Simulation summary

formula	symmetry	case	method	remark	result
AlAs (F-43m) with C on 6.25% of the Al sites (1.4×10²¹ cm⁻³)	-	periodic array of neutral dopants, at the undoped r2SCAN lattice, no spin-orbit coupling	r²SCAN	not checked against measurements; one dopant per cell can't show mixed charge states	number of free carriers per dopant in the host's bands 0.00
diamond cubic Si	Fd-3m	Au on Si's site next to interstitial Si, net spin 1 μB at charge 0 and 0 μB at charge -1, in a metastable form at charge -1	HISS	it has rearranged away from the named sites; one charge is never the lowest (negative U); such values missed their lab check	relaxation energy (charge 0, from the geometry of charge -1) 0.01 eV; Huang Rhys factor (charge 0, from the geometry of charge -1) 0.23; effective phonon energy (charge 0, along the 0/-1 configuration coordinate) 36 meV; relaxation energy (charge -1, from the geometry of charge 0) 0.01 eV; Huang Rhys factor (charge -1, from the geometry of charge 0) 0.22; effective phonon energy (charge -1, along the 0/-1 configuration coordinate) 35 meV
hydrogenated amorphous Si network (H12Si108) in which 10% of the atoms are H	-	reaction Si-Si + H2S → Si-SH + H-Si of one molecule with one Si-Si bond, one typical site, d(Si–Si) = 2.36 Å, attacked Si bound to 4 Si, leaving Si to 4 Si, ∠(attacked–leaving–neighbor) = 88°, 102°, 111°	r2SCAN+rVV10	not checked against measurements; a learned potential made the glass; other bonds change too; some cells of the glass have a lower form	energy of the molecule beside the bond before it reacts (relative to the free gas and the empty glass) 2.35 eV
tin-doped InAs (F-43m) with a dopant concentration of 5.6×10²⁰ atoms/cm³ (3.12% of the arsenic replaced)	-	periodic doping, neutral charge state, lattice vectors held at pristine r2SCAN+rVV10 values, SOC off	TASK on r2SCAN geometries	not checked against measurements	Fermi level below the valence band edge (undoped host with as many holes in rigid bands) 0.188 eV; density of states at the Fermi level (undoped host with as many holes in rigid bands) 4.5e+21 per eV per cm³
thermal ALD of IrAl on Al/Ir-terminated IrAl(110) from Ir(acac)3, then Al(CH3)3, then H2	-	doses: 10 Pa for 2 s then 100 Pa for 10 s then 100 Pa for 10 s, with 5 s purges, acac: acetylacetonate	a mean-field microkinetic model on optB88-vdW//rev-vdW-DF2 (worse than guessing on published processes)	this model missed its lab check; the model has no sink for the precursor's carbon, so any that stays limits growth; no growth of IrAl, with solid Al2O3 favoured; that may be false, as this functional puts deposition too far uphill	net Al growth per cycle (200 °C) 0.0072 atoms/nm²; net Ir growth per cycle (200 °C) 0.0072 atoms/nm²
Ga vacancy near the interface between Al2O3 and As-terminated In0.5Ga0.5As(001)	-	in In0.5Ga0.5As, 5.4 Å off interface 2, lower face (001) of In0.5Ga0.5As terminated by As against Al2O3, bonded to 4 As	HSE06	one site in one model	net spin moment (charge state -3) 0.00 μB; shortest distance across the vacancy, As-As (charge state -3) 3.49 Å
zircon-type hafnium(IV) silicate	-	Bi-on-Hf substitution (BiHf), charge 0, spin 1/2, about D2d symmetry, nucleus: Si with 4 O at 1.62 to 1.63 Å, 3.67 Å from the atom with the most spin, mean of 4 alike	PBEsol on HSE06 geometries	-	net spin on the atom (in its Voronoi cell) 0.004 electrons
Nb2O5 (amorphous)	-	reaction Nb-O + NH3 → Nb-NH2 + H-O of one molecule with one Nb-O bond, at the saddle point, site: 1.86 Å Nb–O bond selected for low product energy, Nb coordinated by 5 O, leaving O by 2 Nb, angle to the bond 110°	r2SCAN+rVV10	a learned potential made the glass; other bonds change too; the attacked bond doesn't fully break	Bader charge of the attacked Nb 2.80 e; Bader charge of the leaving O -1.15 e; Bader charge of the molecule's N -1.38 e; Bader charge of the transferred H 0.54 e
atomic N adsorbed on Ru(0001) precovered with 1.3 hfac per nm²	-	1.59 nm² cell, hfac: hexafluoroacetylacetonate	rev-vdW-DF2	-	net Bader charge on the adsorbate -0.86 e; work function change on adsorption 0.02 eV; highest harmonic wavenumber of the adsorbate 549 cm-1
Si–Cl bond-breaking reaction of Si(SiH3)3–Cl, a cluster model for Si following halogen-based etching, with OH⁻(aq)	-	1 further explicit water, etchant at 1 mol/L, direct path with no adduct	LC-ωPBE-D3(BJ)/SMD//B3LYP-D4	this method missed its lab check; no saddle was found, so a constrained structure stands in for it; with so few waters the separated reactants lie too high, so the etchant seems too reactive	Gibbs energy of the transition state relative to the separated reactants (Si-O forms, Si-Cl breaks and H transfer, 25 °C) 32.1 kJ/mol
amorphous GaZnO_x (Ga/Zn = 2/1)	-	Ga atom (bonded to 4 O; 3.22 Å from the defect) at an O vacancy (charge 0; the missing O was bonded to 2 Ga and 1 Zn; nearest metals Ga at 1.7 Å, Zn at 1.7 Å, Ga at 2.4 Å, Ga at 3.2 Å and Ga at 3.5 Å)	r²SCAN	not checked against measurements; a learned potential made the glass; with the core hole its sign may differ	initial-state Ga 1s binding-energy shift (relative to its element's mean in the defect-free film) -0.03 eV; initial-state Ga 1s binding-energy shift (relative to the same atom without the defect) 0.16 eV
polar orthorhombic (Pca21) Hf0.75Zr0.25O2 with Ga on 6.25% of the cation sites and compensating vacancies on 1.56% of the O sites	-	stress-free, one quasi-random Hf23Zr7Ga2O63 cell, uniform polarization reversal with the polar and spacer layers swapping roles	LDA	not checked against measurements	energy of the reversed state relative to the start, with the dopants left in place 22.7 meV per formula unit; spontaneous polarization (half the charge switched along c) 49.0 μC/cm²
decomposition of surface-bound CF3C(O)O to surface-bound CF2C(O)O and F on Ir(111) already carrying 7.8 F adatoms per nm²	-	A = 1.03 nm²	harmonic transition-state theory on RPBE//rev-vdW-DF2	-	log10 of the forward rate constant in s⁻¹ (200 °C) -4.8; log10 of the forward rate constant in s⁻¹ (300 °C) -1.7; log10 of the forward rate constant in s⁻¹ (400 °C) 0.4; log10 of the backward rate constant in s⁻¹ (300 °C, per site at unit coverages) 10.3
V_N–H complex near the HfO2/GaN(0001) interface	-	Ga-face GaN(0001)/HfO2, interface no. 1, 1.5 Å on the GaN side	HSE06	one site in one model; the defect moves or rebonds away from this site; includes a wider rearrangement of the stack; the passivant doesn't stay bonded at the defect; its depth differs with its charge; not checked against measurements	passivation reaction energy (negative if exothermic) exchanging atoms with H2 molecules (Fermi level at mid-gap of GaN) -1.08 eV
reaction Cu(dmap)2* → Cu(dmap)* + dmap* on Al-terminated θ-CuAl2(001) precovered with 16.4 H per nm²	-	1.83 nm² cell, dmap: 1-dimethylamino-2-propoxide	optB88-vdW//rev-vdW-DF2	the same calculation in rev-vdW-DF2 missed its lab check on clean surfaces' barriers; the surface itself rearranges; the layer rearranges into a higher form than its reference, and a lower one may exist; may include a further rebuilding of the surface; the clean surface's value is doubtful; it binds differently on the clean surface; the top lies below the separated reactants or products	energy of the transition state less that on the clean surface, both relative to the gas 1.16 eV
formerly bare Cu2O(111) after exchanging 2.4 O per nm² for Cl at 2 Cl per O	-	cell area 1.24 nm²	r2SCAN+rVV10	a rebuilt layer, which a real surface needn't reach; from a provisional projection	mean ICOHP of the intact back bonds to Cu before the modification (lifted surface Cu bonded to 3 Cl of the added atoms) -1.32 eV; mean ICOHP of the intact back bonds to Cu after the modification (lifted surface Cu bonded to 3 Cl of the added atoms) -0.70 eV